formula  space group  system  functional  remark  result
θ-alumina  C2/m  H-Hf pair (H_i–Hf_Al), charge 0, Cs symmetry, local vibrational mode: the highest of 3  HSE06 at r2SCAN's lattice  -  harmonic wavenumber (100-site cell, one k-point) 1700 cm-1
alpha-cristobalite SiO2 (101) surface carrying 4.9 × 10¹⁴ single silanols/cm²  -  band of the O-H stretch of weakly hydrogen-bonded OH bonded to Si (4 modes per cell) at the reacting site before the step O-MoOCl3* + H → O-MoOCl2* + HCl (earlier: MoOCl4 binds at O-H and loses Cl as HCl), 1.6 nm² supercell  r2SCAN+rVV10  such values missed their lab check in r2SCAN+rVV10  harmonic wavenumber (intensity-weighted mean) 3757 cm-1; harmonic wavenumber with D in place of H 2736 cm-1
adsorbate-free Ru(0001)  -  band of the twist of CH2 bonded to C and three Ru (mixed with the rock of CH3 bonded to C; 2 modes per cell) at the reacting site after the step ZnEt* → Zn* + Et* (earlier: ZnEt2 dissociates at its bond to Et), 1.0 nm² supercell  PBEsol  such values missed their lab check in r2SCAN+rVV10; the product may have lower forms  harmonic wavenumber (intensity-weighted mean) 1369 cm-1
amorphous HfO2 with 6.7 OH/nm²  -  band of the Hf-Cl stretch of Cl bonded to Hf (one mode per cell) at the reacting site after the step O-H* + O-HfCl3* → (O)2HfCl2* + HCl (earlier: HfCl4 binds at O-H and loses Cl as HCl), 1.2 nm² supercell  rev-vdW-DF2  such values missed their lab check in r2SCAN+rVV10; one small patch, and a learned potential made the glass; the product may have lower forms; less sure, as it couples to atoms that were held  harmonic wavenumber 306 cm-1
β-Si3N4(10-10) with 4.5 NH2 and 4.5 NH per nm²  -  band of the Si-N stretch of NH2 bonded to Si (2 modes per cell) at the reacting site before the step N-H* + SiMe3(NMe2) → N-SiMe3* + HNMe2, 1.3 nm² cell  PBEsol  such values missed their lab check in r2SCAN+rVV10  harmonic wavenumber (intensity-weighted mean) 823 cm-1
bare GaN(10-10)  -  band of the Ga-Cl stretch of Cl bonded to Ga (one mode per cell) at the reacting site after the step HfCl4 → HfCl3* + Cl*, 1.0 nm² cell  PBEsol  the product may have lower forms; less sure, as it couples to atoms that were held  harmonic wavenumber 370 cm-1
zinc-blende SiGe  F-43m  interstitial F next to interstitial O, an ordered alloy, charge +1, Cs symmetry, local vibrational mode: the highest of 5, mainly a stretch of Si-O  RPBE at r2SCAN's lattice  -  harmonic wavenumber (64-site cell, one k-point) 912 cm-1
otherwise H-passivated (110) surface of Si  -  band of the antisymmetric deformation of GeH3 bonded to Si (4 modes per cell) at the reacting site after the step Ge2H6(g) → GeH3* + GeH3* (at two top atoms that face each other across a trough (bare Si and bare Si)), 1.3 nm² supercell  rev-vdW-DF2  the product may have lower forms  harmonic wavenumber (intensity-weighted mean) 844 cm-1
hexagonal lanthanum oxide  -  N-Al pair (N_O–Al_La), charge +2, at a 4-fold site of O, C1 symmetry, local vibrational mode: the 4th highest of 5  r2SCAN  its lab check passed, but had no case like this  harmonic wavenumber 648 cm-1
amorphous InGaZnO4 with 6.9 OH/nm²  -  band of the bend of OH bonded to two Zn (mixed with the bend of OH bonded to Ga; the higher in wavenumber of 2 such; one mode per cell) at the reacting site before the step O-H* + O-SiH2(NEt2)* → (O)2SiH2* + HNEt2 (earlier: SiH2(NEt2)2 binds at O-H and loses NEt2 as HNEt2), 1.2 nm² supercell  rev-vdW-DF2  such values missed their lab check in r2SCAN+rVV10; one small patch, and a learned potential made the glass  harmonic wavenumber 911 cm-1
3C-SiC  F-43m  vacancy of C next to interstitial H, 3C polytype, charge 0, C2v symmetry, local vibrational mode: the 2nd highest of 2, a bend or wag of H across its bonds to Si and Si  PBEsol at r2SCAN's lattice  -  harmonic wavenumber 962 cm-1
2H-tungsten disulfide  -  C-C pair (C_S–C_S), 2H polytype, at the measured lattice, charge -1, D3h symmetry, local vibrational mode: the 3rd highest of 5, shared by the defect's C and C  PBEsol  -  harmonic wavenumber 683 cm-1
HfZrO4 (HZO)  Pc  Si-N pair (Si_Hf–N_O), polar orthorhombic phase, Hf and Zr in alternate (001) planes, charge -1, at a 4-fold site of O, C1 symmetry, local vibrational mode: the highest of 3, mainly a stretch of Si-N  RPBE at r2SCAN's lattice  its lab check passed, but had no case like this  harmonic wavenumber 992 cm-1
α-beryllium oxide  -  Be-site B, charge -3, C1 symmetry, local vibrational mode: the only one, mainly a stretch of O-B  HSE06 at r2SCAN's lattice  its lab check passed, but had no case like this  harmonic wavenumber 1317 cm-1
zincblende cadmium telluride  -  P-As pair (P_Te–As_Te), charge +1, Cs symmetry, local vibrational mode: the 2nd highest of 4  r2SCAN  -  harmonic wavenumber 285 cm-1; harmonic wavenumber (64-site cell, one k-point) 288 cm-1
wurtzite zinc oxide  -  N-N pair (N_O–N_O), charge -1, Cs symmetry, local vibrational mode: the highest of 3, shared by the defect's N and N  HSE06 at r2SCAN's lattice  its lab check passed, but had no case like this; may lie within the host's longitudinal optical band  harmonic wavenumber 622 cm-1
AlN(10-10) passivated with one NH2 group on every outermost Al and one H atom on every outermost N  -  band of the bend of NH bonded to three Al (the 3rd highest in wavenumber of 3 such; 2 modes per cell) at the reacting site after the step N-H* + N-Hf(NH2)3* → (N)2Hf(NH2)2* + NH3 (earlier: HfCl4 binds at N-H and loses Cl as HCl, then NH3 replaces the grafted group's Cl with NH2, releasing HCl (three times)), 0.9 nm² supercell  rev-vdW-DF2  the product may have lower forms  harmonic wavenumber (intensity-weighted mean) 911 cm-1
adsorbate-free Rh(111)  -  band of the umbrella of CH3 bonded to Si (3 modes per cell) at the reacting site after the step SiMe3(NMe2) → SiMe3* + NMe2*, 1.0 nm² supercell  r2SCAN+rVV10  such values missed their lab check in r2SCAN+rVV10; the product may have lower forms  harmonic wavenumber (intensity-weighted mean) 1243 cm-1; harmonic wavenumber with D in place of H 971 cm-1
hydroxyl-covered monoclinic ZrO2(001) with 7.5 bridged OH groups per nm²  -  band of the O-H stretch of OH bonded to two Zr (one mode per cell) at the reacting site after the step O-H* + HfCl4 → O-HfCl3* + HCl, 1.1 nm² supercell  PBEsol  such values missed their lab check in r2SCAN+rVV10; the product may have lower forms  harmonic wavenumber 3715 cm-1
cubic scandium oxide  Ia-3  H-vacancy pair (H_i–V_O), charge -1, C1 symmetry, local vibrational mode: the highest of 3  PBEsol at r2SCAN's lattice  -  harmonic wavenumber (80-site cell, one k-point) 1442 cm-1
adsorbate-free Mo(110)  -  band of the in-plane vibration of H bonded to three Mo (mixed with the up-and-down vibration of H bonded to three Mo; the lower in wavenumber of 2 such; one mode per cell) at the reacting site before the step NMe2* + H* → HNMe2 (earlier: HNMe2 dissociates at a bond to H), 1.1 nm² supercell  PBEsol  such values missed their lab check in r2SCAN+rVV10  harmonic wavenumber 788 cm-1